Ga2BP3 (Imm2), at 5 GPa; r2SCAN; m_e*: 0.33 m₀
LaScAl2O6 (P-3m1), +1% biaxial strain in the (10-10) plane; PW91; m_e*: 0.42 m₀
Sr2TiSnO6 (Fm-3m), -1% biaxial strain in the (001) plane; PBEsol (remark: doubtful); m_e*: 2.92 m₀
InAlO3 (R3m), -3% biaxial strain in the (11-20) plane; WC; m_e*: 0.27 m₀
CuP2SbSe6 (P-31c), -0.8% biaxial strain in the (11-20) plane; PBE+D3(BJ); m_e*: 0.13 m₀
As2Sb2S3Te2Se, sheet; GLLB-SC; m_e*: 0.30 m₀
ZrSnS4, sheet; PBE; m_e*: 0.38 m₀
Mg2Cd2SeTe3 (Fmm2); GLLB-SC; m_e*: 0.16 m₀
VBr2 (P-3m1); LDA (remark: not the ground state; doubtful); m_e*: 0.86 m₀
Rb2CuBiCl6 (P-3m1); PBE; m_e*: 0.64 m₀
Fe3AlO6 (R3), -0.8% uniaxial strain along [0001]; PBE (remark: doubtful); m_e*: 4.63 m₀
B1 AgCl, at 2 GPa; GFN1-xTB (tight binding); m_e*: 0.70 m₀; vs experiment: AgCl (Fm-3m) at ambient pressure: electron mass = 0.43 m_e (polaron)
Zr3Si5C8 (P3m1); LDA; m_e*: 0.85 m₀
ordered WSe0.5Te1.5 (P-6m2), P3m1 order with 15% unlike pairs; PBE+D3(BJ); m_e*: 0.45 m₀
InAgTi2O6 (I-42m); LDA; m_e*: 0.40 m₀
InCl3, sheet, on the lattice of InBr3; PBEsol; m_e*: 0.76 m₀